Computed values

Compound  Space group  Case  Method  Remark  Result
gas-phase dissociative electron attachment e⁻ + MoMeCl3 → MoMeCl2⁻ + Cl  -  -  B2GP-PLYP-D3(BJ)//ωB97X-D3(BJ)  not checked against measurements  thermochemical threshold energy at 0 K 1.79 eV
h-boron nitride  P63/mmc  B_N–H_i complex, at the measured lattice, charge +1, Cs symmetry, local vibrational mode: the highest of 2, mainly a stretch of B-H  HSE  -  harmonic wavenumber (96-site cell, one k-point) 2172 cm-1
initially bare RuAl(110), after adsorbing 16.0 O per nm²  -  removal of one surface atom as RuO4(g), 1.00 nm² cell  rev-vdW-DF2//r2SCAN+rVV10  not checked against measurements; a rebuilt layer, which a real surface needn't reach; an upper bound; r2SCAN+rVV10's magnetism here may be an artefact  removal energy (at the easiest site found, with any ligands taken from the surface) 17.43 eV
gaseous AlH3(CO)  -  name: carbonyltrihydridoaluminium  PBE0-D3(BJ)//ωB97X-D3(BJ)  not checked against measurements  vertical ionization energy 10.63 eV; adiabatic ionization energy (the cation is in loosely held pieces) 8.83 eV; adiabatic electron affinity 0.86 eV; anion vertical detachment energy 1.79 eV